| Compound | Symmetry | Case | Method | Remark | Result | observed |
|---|---|---|---|---|---|---|
| cotunnite-type CaH<sub>2</sub> | #62 | - | HSE06@PBE | - | computed smallest direct gap 5.021 eV | - |
| H<sub>2</sub>InCrO<sub>4</sub> | #6 | neutral Cr on the In site, 32-atom host supercell | PBE | - | net spin moment of the cell 15 μB; largest spin moment on one atom 2.879 μB | - |
| ordered Ta<sub>0.5</sub>Nb<sub>0.5</sub>Co<sub>2</sub> | #216 | Zn dopant on a Co site, 1 of 16 replaced | PBE | - | lattice constant a 6.743 Å; mean distance from the doped site to its 6 nearest neighbours 2.410 Å; change in volume per atom 0.984 % | - |
| zincblende GaAs (1 1 0) | #216 | 10.0 Å slab | PBEsol | - | electron affinity 4.3 eV | electron affinity = 4.07 eV (single crystal, (110) face, photoelectric threshold minus gap) |
| Li3PS4 | I-42m | (100) surface, 11.1 Å film | r2SCAN | - | electron affinity 3.3 eV | - |
| ordered K<sub>2</sub>Se<sub>2.5</sub>S<sub>0.5</sub> | #8 | - | HSE06+D3(BJ) | doubtful: it includes the strain energy of another functional's geometry | energy of mixing from K2S3 and K2Se3 in the Cmc21 structure 18.55 meV/atom | - |
| Ti<sub>2</sub>ZrN<sub>3</sub> (1 0 0) | #12 | 19.6 Å slab | PBEsol | - | surface energy 1.3 J/m2 | - |
| LiBiCl6 | R-3 | Zn substituting for Li, 1 in 4 | MS2 | doubtful: it includes the strain energy of another functional's geometry | substitution energy 0.9 eV | - |
| ZrGeHf<sub>4</sub>O<sub>12</sub> | #23 | - | r2SCAN | - | density 4.346 g/cm³; mean distance to the nearest neighbour 1.881 Å; lattice constant a 6.005 Å; lattice constant b 10.38 Å; lattice constant c 13.12 Å; mean distance from Ge to its 4 nearest neighbours 1.741 Å | - |
| BiNa<sub>2</sub>SbSe<sub>4</sub> | #74 | - | PBE | - | formation energy -0.7 eV/atom | - |
| MoWTa<sub>2</sub>Si<sub>8</sub> | #35 | - | PET-OMat-S (machine-learned potential) | - | shear modulus (Hill average) 141.4 GPa; Young's modulus (Hill average) 340.3 GPa | - |
| Sc<sub>2</sub>CSe (11-20) | #160 | 11.4 Å slab | PBE0 | - | electron affinity 1.6 eV | - |
| ScIn3N4 | P-43m | O substituting for N, 1 in 16 | LDA | doubtful: it includes the strain energy of another functional's geometry | substitution energy -2.4 eV | - |
| Ge<sub>2</sub>BiSb<sub>3</sub>Te<sub>8</sub> | #1 | Ga dopant on a Ge site (site 2 of 2), 1 of 4 replaced | r2SCAN | doubtful: it includes the strain energy of another functional's geometry | substitution energy -0.6 eV | - |
| SnSi<sub>5</sub>C<sub>6</sub> | #156 | neutral missing Si atom (site 5 of 5), 36 atoms per supercell, pure elements as reference | SevenNet-l3i5 (machine-learned potential) | - | formation energy 6.7 eV | - |
| ZnMgSi<sub>2</sub>P<sub>3</sub>N | #1 | - | PBE | - | volume 17 Å³/atom | - |
| WS3 | P4/ncc | - | r2SCAN+D3(BJ) | - | volume 24 Å³/atom | - |
| In<sub>4</sub>Li<sub>5</sub> (11-20) | #164 | 9.4 Å slab | PBEsol | - | work function 3.9 eV | - |
| Al4P2S3 | P-6m2 | (11-20) surface, 7.5 Å film | vdW-DF-cx | - | work function 5.4 eV | - |
| ZrSSe | - | two-dimensional structure | HSE03 | - | ionization energy 6.2 eV | - |
| ordered Sn<sub>0.125</sub>Ge<sub>0.75</sub>Si<sub>0.125</sub> | #156 | Sb dopant on a Sn site, 1 of 4 replaced | LDA | doubtful | density of states within about 0.4 eV of the Fermi level 0.141 states/eV per atom | - |
| MoVNbO<sub>8</sub> | #8 | F dopant on an O site (site 5 of 8), doped with 6.25% fluorine | vdW-DF-cx | doubtful: the cell isn't fully relaxed | net spin moment of the cell 0.339 μB; largest spin moment on one atom 0.108 μB | - |
| YLaO<sub>3</sub> (0 1 0) | #11 | 7.6 Å slab | PBE | - | mean distance to the nearest neighbour 2.224 Å; distance between the film's outermost nuclei 6.184 Å; shortest distance between two atoms 2.103 Å | - |
| PtSnZr<sub>2</sub>S<sub>8</sub> | #12 | two-dimensional structure, 2-layer stack | PBE0@PBE | - | electron affinity 4.8 eV | - |
| Ga<sub>2</sub>AlIn<sub>5</sub>Te<sub>8</sub> | #5 | - | r2SCAN | - | formation energy -0.3 eV/atom | - |
| SrZrO3 | Pnma | (001) surface, 11.5 Å film | r2SCAN | - | mean distance to the nearest neighbour 2.124 Å; distance between the film's outermost nuclei 10.53 Å; shortest distance between two atoms 1.929 Å | - |
| ordered AgBr<sub>0.25</sub>Cl<sub>0.75</sub> | #221 | - | PBE | - | static dielectric constant 18 | - |
| Ca2NH | P-3m1 | Si substituting for N, 1 in 9 | SevenNet-l3i5 (machine-learned potential) | - | substitution energy 3.5 eV | - |
| GaAl3B2N6 | Cm | neutral Al interstitial, 36-atom cell, from the pure elements | PBE | - | formation energy 2.1 eV | - |
| Pb<sub>2</sub>La<sub>3</sub>Ca<sub>3</sub> | #166 | neutral missing Pb atom (site 2 of 2), 32-atom host supercell | r2SCAN | - | density of states within about 0.4 eV of the Fermi level 0.854 states/eV per atom | - |
| Re<sub>3</sub>Te<sub>2</sub>Se<sub>2</sub>Br | #2 | - | PET-OMat-S+D3(BJ) (machine-learned potential) | - | shear modulus (Hill average) 16.60 GPa; Young's modulus (Hill average) 42.59 GPa | - |
| ordered Mg<sub>0.25</sub>Cd<sub>0.75</sub> | - | slab cut parallel to the (111) plane, thickness of about 10 Å, with substitution of the outermost Cd by In | PBE | - | mean distance to the nearest neighbour 3.120 Å; height between the outermost atoms 8.037 Å; distance from a replaced site to the nearest atom of the rest of the film 3.159 Å | - |